Calculated properties

MgAlF5 (C2/c) by DFT (r2SCAN) -> density ρ 3.11 g/cm^3, E_hull (compound itself excluded from the hull) 46 meV atom⁻¹, cohesive energy 5.19 eV atom⁻¹
Ac3AgS2 (Cmcm) by r²SCAN+rVV10 -> mean atomic volume 29.5 Å3/atom
calcium magnesium oxide (CaMgO2) (Pnma) by DFT (r2SCAN) -> E_f -2.99 eV atom⁻¹
SnTe (P63/mmc), (21-30) surface by r²SCAN+rVV10 -> γ_surf 0.38 J m⁻²
zinc silicon nitride (ZnSiN2) (Pmc21), interstitial silver (Ag(i)) by r²SCAN, against HSE06's band edges -> donor energy level below the bottom of the conduction band 1.09 eV, distance of the deepest charge transition level from the closer band edge 1.09 eV
AgCuZnSiTe4 (Pc) by hybrid DFT (HSE06) -> calculated band gap 1.74 eV
Cu3O4(110) slab (C2/m) by r²SCAN+U+rVV10 -> γ_surf 0.74 J m⁻²
TlTa2S4 (Pmc21) by DFT (r2SCAN) -> calculated band gap 0.00 eV
ZrSnO4 (P21212) by DFT (PBEsol) -> E_f -2.58 eV atom⁻¹
IrTe (P-3m1), (0001) surface by r²SCAN+D4 -> work function φ 4.11 eV
La2PS (R-3m) by DFT (r2SCAN) -> bulk modulus 79 GPa
Ba2O(O2) (Pbcn) by hybrid DFT (HSE06) -> calculated band gap 4.03 eV
Hf6AgHg (Pm-3), neutral mercury vacancy defect (Vac(Hg)) by r²SCAN+rVV10 -> change in net spin moment caused by a single vacancy 0.00 μB
SrCaAlTaO6 (R3) by hybrid DFT (HSE06) -> calculated band gap 5.56 eV
Cr8Se13 (P3) by DFT (r2SCAN) -> largest atom-resolved magnetic moment 2.83 μB, magnetisation μ0M 0.28 T, abs((N_↑ − N_↓)/(N_↑ + N_↓)) at EF 65 %, FM stabilisation energy against the most favourable competing order -6 meV per magnetic atom
CsPt3In5Ga(0001) slab (R-3m) by r²SCAN+rVV10 -> work function φ 2.36 eV